| compound | space group | functional | result |
|---|---|---|---|
| NbRh$_5$Zn$_4$ | P4/mmm | r2SCAN | niobium 4d density of states at the Fermi energy per eV per niobium atom 1.40; rhodium 4d density of states at the Fermi energy per eV per rhodium atom 0.62; zinc 3d density of states at the Fermi energy per eV per zinc atom 0.016 |
| WFeB | P$\bar{6}$2m | r2SCAN | tungsten 5d density of states at the Fermi energy per eV per tungsten atom 0.41; iron 3d density of states at the Fermi energy per eV per iron atom 0.54; boron 2p density of states at the Fermi energy per eV per boron atom 0.086 |
| Ac$_4$SiS$_3$ | I4/mmm | r2SCAN+rVV10 | actinium 6d density of states at the Fermi energy per eV per actinium atom 0.51; actinium 5f density of states at the Fermi energy per eV per actinium atom 0.095; silicon 3p density of states at the Fermi energy per eV per silicon atom 0.24; sulfur 3p density of states at the Fermi energy per eV per sulfur atom 0.040 |
| Cs4AuBr7 | C2/m | r2SCAN+rVV10 | gold 5d density of states at the Fermi energy per eV per gold atom 0.27; bromine 4p density of states at the Fermi energy per eV per bromine atom 0.093 |